{"compound": "TaGa", "space_group": "Cmcm", "method": "HSE12", "volume [Å³/atom]": 16.2}
{"compound": "WRu2Zn", "space_group": "Fm-3m", "system": "at 7.5 GPa", "method": "LAK", "volume [Å³/atom]": 14.1}
{"compound": "Y₃SbAsSe", "space_group": "C2", "method": "r²SCAN", "volume [Å³/atom]": 26.2}
{"compound": "WFeCoSi", "space_group": "F4̄3m", "method": "GGA-PBEsol", "volume [Å³/atom]": 11.9}